| Compound | Space group | System | Functional | Lattice thermal conductivity along the a axis within a single 100 nm grain [W/(m K)] | Single-grain lattice thermal conductivity κl (b axis, 100 nm grain) [W/(m K)] | c-axis lattice thermal conductivity of a single 100 nm grain [W/(m K)] |
|---|---|---|---|---|---|---|
| Cr5CsS8 | No. 12 | at T = 600 K | r²SCAN | 1.6 | 5.5 | 1.3 |
| Sr3BO3As | No. 194 | at T = 300 K | r²SCAN | 2.3 | 2.3 | 1.9 |
| ordered In0.5Al0.5N | No. 122 | at T = 300 K | r²SCAN | 16 | 16 | 14 |
| Mn2GeS4 | No. 62 | at T = 600 K | r²SCAN | 0.82 | 1.1 | 1.3 |
| In2TlRb3O6 | No. 12 | at T = 600 K | r²SCAN | 2.2 | 2.1 | 1.6 |
| barium platinate (BaPtO3) | No. 186 | at T = 300 K | r²SCAN | 1.7 | 1.7 | 21 |
| WSnCaO6 | No. 163 | at T = 300 K | r²SCAN | 4.2 | 4.2 | 2.2 |
| ordered Mg0.5Cd0.5SiP2 | No. 82 | at T = 600 K | r²SCAN | 3.3 | 3.3 | 2.8 |